DFT results

Q: What does r2SCAN+rVV10 give for a Hf atom occupying a Ni lattice site in spinel Ni2GeO4 (sublattice concentration 1/8) (remark: doubtful: the moment doesn't fit the electron count, so bands are partly filled on this k-mesh)?
A: The net spin magnetisation per cell is 12.29 μ_B and the maximum local spin moment is 1.641 μ_B.

Q: What does optB88-vdW give for a Ga atom occupying a Pt lattice site (next to 6 Se) in Pt4S4Se3Te (space group P3m1, trigonal) (sublattice concentration 1/12) (remark: doubtful: it includes the strain energy of another functional's geometry)?
A: The ΔE_sub is -0.34 eV.

Task: estimate the r²SCAN result for Y4CSeS2 (space group P2/m, monoclinic).
Answer: formation energy from the elements -1.89 eV/atom

Task: estimate the SevenNet-l3i5 (machine-learned potential) result for Pd7Te (space group Fm-3m, cubic).
Answer: bulk elastic modulus 152 GPa

Q: What does r2SCAN+SOC give for a neutral Sc vacancy (next to 3 As and 3 Te) in Sc8As3Te4S (space group R-3m) (32-atom cell, from the pure elements) (remark: doubtful: it includes the strain energy of another functional's geometry)?
A: The E_form is 2.09 eV.

Q: What does optPBE-vdW give for Ba2Ag2NiO2Se2 (space group I4/mmm, tetragonal)?
A: The density of states N(E) averaged over approximately EF ± 0.4 eV is 0.619 states/eV per atom, the spin polarization P close to the Fermi level is -46.18 % and the maximum local spin moment is 0.943 μ_B.

Task: estimate the r2SCAN+rVV10 result for the neutral N interstitial in Nb3WAl2C2 (space group P3m1, trigonal) (32-atom simulation cell, with respect to the elemental phases) (remark: doubtful: it includes the strain energy of another functional's geometry).
Answer: E_form -1.60 eV

Q: What does rev-vdW-DF2 give for neutral Si on the Ge site (site 2 of 2) in Ge2Si3C3 (space group Pm, monoclinic) (32-atom host supercell)?
A: The density of states N(E) averaged over approximately EF ± 0.4 eV is 0.148 states/eV per atom.

Q: What does HSE06+D3(BJ) give for a Fe atom occupying a Mo lattice site (site 2 of 2) in ZrMo2ReS8 (space group Pmm2, orthorhombic) (sublattice concentration 1/4)?
A: The ΔE_sub is 2.47 eV.

Q: What does optPBE-vdW give for a Se atom occupying a Cl lattice site in Rb2WF4Cl2 (space group C2/m, monoclinic) (sublattice concentration 1/8)?
A: The density of states N(E) averaged over approximately EF ± 0.4 eV is 0.785 states/eV per atom.

Task: estimate the r²SCAN result for a neutral Al vacancy in Zr3RhCu2Al3 (space group P31m) (27-atom cell, from the pure elements).
Answer: E_form 3.08 eV

Task: estimate the MN12-SX result for a neutral vacant Se site (next to 3 Hg and 1 Zn) in Hg2ZnSe3 (space group P3m1, trigonal) (24-atom host supercell).
Answer: calculated max. energy gap near EF 0.681 eV and calculated gap between the highest occupied and lowest unoccupied levels 0.681 eV

Q: What does SG4 give for MgAg5Bi2Se8 (space group P-42m, tetragonal) (intermediate defect pair)?
A: The density of states N(E) averaged over approximately EF ± 0.4 eV is 0.549 states/eV per atom.

Task: estimate the HISS result for Sc4As2SeS (space group P2/m, monoclinic).
Answer: density of states N(E) averaged over approximately EF ± 0.4 eV 0.301 states/eV per atom

Task: estimate the PBEsol+DMFT result for the (11-20) surface of CuFeSb (space group R3m) (8.1 Å film).
Answer: calculated VBM–CBM gap 0.00 eV

Q: What does GGA-PBEsol give for a (110)-cut slab of Sc2PtPd (around 9 angstroms thick, outermost palladium swapped out for nickel)?
A: The workfunction is 3.59 eV.